{"compound": "tetragonal AuZn2Al", "space_group": "I-4m2, tetragonal", "method": "HSE06", "atomic volume [A^3/atom]": 15.7}
{"compound": "BaSnV2O8", "space_group": "P-3m1", "method": "PBEsol+U", "atomic volume [A^3/atom]": 16.2}
{"compound": "SrBe2P2", "space_group": "I4/mmm", "method": "MACE-MPA-0 (machine-learned potential)", "lowest zone-centre optic mode frequency (negative when imaginary) [cm-1]": 101.3}
{"compound": "CaAlYZn", "space_group": "P4mm", "method": "LDA (VWN)", "theoretical energy gap [eV]": 0.00}
{"compound": "monoclinic Hf2Ti4CN3", "space_group": "C2, monoclinic", "method": "RPA@r2SCAN", "ΔE_f [eV per atom]": -1.36}
{"compound": "Sn3Ge8Pb", "space_group": "P3m1", "system": "-0.75% biaxial strain in the (11-20) plane", "method": "rVV10", "E(ε) − E(0) [meV per atom]": 0.971, "average in-plane normal stress (+ tensile, − compressive) [GPa]": -0.625}
{"compound": "orthorhombic ScPtZn", "space_group": "Cmcm, orthorhombic", "method": "r2SCAN+D3(BJ)+SOC", "atomic volume [A^3/atom]": 16.8}
{"compound": "tetragonal Y2Ga", "space_group": "I4/mmm, tetragonal", "method": "r2SCAN", "ΔE_f [eV per atom]": -0.45}
{"compound": "cubic YAg5", "space_group": "F-43m, cubic", "method": "r2SCAN", "lowest zone-centre optic mode frequency (negative when imaginary) [cm-1]": 40.63}
{"compound": "trigonal CdHgMg4S6", "space_group": "P3m1, trigonal", "method": "r2SCAN", "atomic volume [A^3/atom]": 23.7}
{"compound": "trigonal CaMg5P4", "space_group": "P-3m1, trigonal", "method": "LDA", "atomic volume [A^3/atom]": 19.5}
{"compound": "monoclinic CsMgAuSeS", "space_group": "C2/m, monoclinic", "method": "r2SCAN+D4", "mean electronic dielectric constant ε_∞": 4.482, "directionally averaged long-wavelength refractive index": 2.117}